Computed values

## CdCl2-type cobalt chloride
r2SCAN+U+rVV10 results
effective hole mass parallel to the ab plane: 1.8 m_0

## I2O8RbV in P-1, #2
r2SCAN results
hole effective mass at 8° from [1−10]: 7.4 m_0
hole effective mass at 17° from [110]: 20 m_0

## C5H4NO3PSn in P21/c
r2SCAN+rVV10 results
hole band mass in a direction inclined at 22° to [100]: 4.2 m_0
effective mass of holes in the b direction: 5.7 m_0
hole effective mass at 6° from [101]: 9.9 m_0

## AgC2N3 (silver dicyanamide) in P3121, #152
r2SCAN+rVV10 results
effective hole mass parallel to the ab plane: 4.6 m_0
m*_h,∥c: 4.2 m_0

## AcLi3S6Y2 in C2/m, #12
r2SCAN results
effective mass of holes at 2° to the ab-plane normal: 0.48 m_0
effective mass of holes in the b direction: 2.3 m_0
hole band mass in a direction inclined at 2° to [100]: 2.9 m_0

## SSe3Sn2 in R-3m, #166
r2SCAN+rVV10 results
effective hole mass parallel to the ab plane: 1.0 m_0
m*_h,∥c: 0.70 m_0

## VBr3 (vanadium(III) bromide) in C2/c, #15
r2SCAN+U+rVV10 results
out-of-plane hole effective mass (⊥ ab): 2.5 m_0
hole effective mass along a: 11 m_0
effective mass of holes in the b direction: 12 m_0

## Br6CsSnTl in P312, #149
r2SCAN+rVV10 results
effective hole mass parallel to the ab plane: 5.1 m_0
m*_h,∥c: 6.7 m_0

## LaNb2O7Rb in Imma, #74
r2SCAN results
hole effective mass along a: 3.1 m_0
m*_h,∥c: 5.5 m_0
effective mass of holes in the b direction: 45 m_0

## AgVF6 in R-3
r2SCAN results
effective hole mass parallel to the ab plane: 3.5 m_0
m*_h,∥c: 4.1 m_0

## Tl3YBi2S6 in C2/m
r2SCAN+rVV10 results
hole effective mass at 7° from the c axis: 0.66 m_0
effective mass of holes at 7° to the bc-plane normal: 1.0 m_0
effective mass of holes in the b direction: 1.1 m_0

## Ba2InSbO in P21/m
r2SCAN+rVV10 results
effective mass of holes at 14° to the bc-plane normal: 0.32 m_0
effective mass of holes in the b direction: 0.54 m_0
hole effective mass at 14° from the c axis: 1.8 m_0

## Cl6DyEr in C2, #5
r2SCAN+rVV10 results
effective mass of holes at 2° to the ab-plane normal: 0.89 m_0
hole band mass in a direction inclined at 2° to [100]: 4.6 m_0
effective mass of holes in the b direction: 5.4 m_0

## HO5V2 in C2/m, #12
r2SCAN+U results
effective mass of holes in the b direction: 1.2 m_0
hole band mass in a direction inclined at 2° to [100]: 3.9 m_0
effective mass of holes at 2° to the ab-plane normal: 34 m_0

## O12P3V2 in P-1, #2
r2SCAN+U results
hole effective mass at 14° from [1−10]: 16 m_0
hole effective mass at 15° from [01−1]: 32 m_0

## Rb2C2O4 (rubidium oxalate) in Pbam, #55
r2SCAN results
effective mass of holes in the b direction: 3.1 m_0
hole effective mass along a: 10 m_0
m*_h,∥c: 15 m_0

## Mg3CdCl8 in R-3m
r2SCAN+rVV10 results
effective hole mass parallel to the ab plane: 2.3 m_0
m*_h,∥c: 2.9 m_0

## In3PS3 in Pmn21
r2SCAN+rVV10 results
hole effective mass along a: 0.53 m_0
m*_h,∥c: 3.7 m_0

## (H3O)C2O2Cl3·5H2O in P-1, #2
r2SCAN+rVV10 results
[110] hole mass: 15 m_0
hole effective mass at 2° from [1−10]: 26 m_0

## PbO (lead(II) oxide) in Fmm2, #42
r2SCAN+rVV10 results
effective mass of holes in the b direction: 0.50 m_0
hole effective mass along a: 2.1 m_0
m*_h,∥c: 2.8 m_0

## Ba2CeO6Po in R-3, #148
r2SCAN results
effective hole mass parallel to the ab plane: 1.1 m_0
m*_h,∥c: 0.93 m_0

## Ag2I4KLi in I222, #23
r2SCAN+rVV10 results
effective mass of holes in the b direction: 0.41 m_0
hole effective mass along a: 0.52 m_0
m*_h,∥c: 0.86 m_0

## CaCdF6Mn in P42nm, #102
r2SCAN+U results
effective hole mass parallel to the ab plane: 4.3 m_0

## CsScNpSe5 in Cmcm
r2SCAN+rVV10 results
hole effective mass along a: 0.20 m_0
m*_h,∥c: 0.67 m_0
effective mass of holes in the b direction: 7.9 m_0